We ran MACE-MPA-0 (machine-learned potential) on Bi2Sb2As3P (Cm, #8) and found that its G_VRH is 14.94 GPa, its isotropic Young's modulus in the Voigt–Reuss–Hill (VRH) scheme is 39.53 GPa, its maximum phonon frequency at Γ (simulation cell) is 224.5 cm^-1, its E_mix (ref. BiSbAs2 and BiSbP2, both Pm) is 3.361 meV atom⁻¹, its Hill-averaged Poisson ratio is 0.323 and its longitudinal acoustic velocity (polycrystalline average) is 2.889 km s⁻¹.
We ran PBEsol on the neutral P vacancy (site 1 of 6) in In5Ga3P6As2 (Pm, #6) (32-atom cell, from the pure elements) and found that its defect formation energy is 2.02 eV.
When Ti3Sn5O16 (C2, #5) is calculated with SevenNet-0 (machine-learned potential), the G_VRH is 70.38 GPa, the isotropic Young's modulus in the Voigt–Reuss–Hill (VRH) scheme is 185.5 GPa, the maximum phonon frequency at Γ (simulation cell) is 738.7 cm^-1, the E_mix (ref. TiO2 and SnO2, both Pbcn) is 16.61 meV atom⁻¹, the Hill-averaged Poisson ratio is 0.318 and the longitudinal acoustic velocity (polycrystalline average) is 6.704 km s⁻¹.
When a Pb dopant on a Ga site in ordered In0.75Ga0.25Se (P3m1, #156) (1 in 4) is calculated with LDA (remark: doubtful: the moment doesn't fit the electron count, so bands are partly filled on this k-mesh), the net μ_spin per cell is 0.556 μ_B and the maximum spin magnetic moment on a single atom is 0.147 μ_B.
When the (11-20) surface of Hf3N4 (R-3m) (5.1 Å film) is calculated with PET-OMat-S (machine-learned potential), the surface energy γ is 2.22 J m-2.
We ran LDA on substitutional Nb in fcc Pt (6.25% Nb) and found that its DOS within ~0.4 eV of EF is 1.192 states/eV per atom.
When ordered Hf0.8Zr0.2C (I4/m, #87) is calculated with PBEsol (remark: without LO-TO splitting), the top zone-centre optical mode is 627 cm^-1.
We ran mTASK on a (001)-oriented PuSb surface (Fm-3m, #225) (12.3 Å film) and found that its calculated band gap is 0.00 eV.